{"formula": "TaNbW2", "sg": "P4mm", "xc": "WC", "density of states within about 0.4 eV of the Fermi level [states/eV per atom]": 0.696}